Calculated properties

Formula; Symmetry; Method; Result
Rh6Zn5Al; Cmmm; r2SCAN; "wavelength (dip in reflectance) 590 nm; reflectance (dip in reflectance) 46 %"
Ca3Ti2O7; Imm2; r2SCAN; "nearest neighbours (Ti–O) 1.85 Å; nearest neighbours (Ca–O) 2.25 Å"
Pt2 Sb2 Sc1 Y1; Pm, monoclinic; HSE06; "theoretical least direct gap 0.86 eV; theoretical band gap with spin-orbit coupling 0.69 eV; theoretical least direct gap with spin-orbit coupling 0.69 eV"
Lu6RuO12; R-3; r2SCAN; "electrons per atom (filled shells, O 2p) 4.9; band centre from the Fermi level (filled shells, O 2p) -2.39 eV"
C3H8NaO6P; P21/c; r2SCAN+rVV10; "field gradient Vzz (Na) 1.11 ×10²¹ V/m²; field gradient's asymmetry (Na) 0.82; quadrupole coupling size (Na) 2.80 MHz; highest NQR line (Na) 1.55 MHz; field gradient Vzz (P) 1.22 ×10²¹ V/m²; field gradient's asymmetry (P) 0.68"
F8 Na3 Np1; I4/mmm, tetragonal; r2SCAN+U; volume 13 Å³ per atom
K3 Nd3 S8 U1; R-3m, rhombohedral; r2SCAN+rVV10; formation energy -2.1 eV per atom
Co4 Ga2 Zr3; C2/m, monoclinic; r2SCAN; resistivity times mean free path along worst axis 41.6 ×10⁻¹⁶ Ω m²